Computed values

| formula | space group | system | functional | result |
|---|---|---|---|---|
| Bi2Cd2AuAg | R3m, No. 160 | (0001)-plane biaxial strain: +1% | DFT-PBEsol | average DOS within approximately ±0.2 eV of the Fermi level 0.366 states/eV per atom |
| FeLi2S3 | Cm, No. 8 | - | DFT-PBEsol | S-site bond distance averaged over the first neighbor shell 2.242 Å |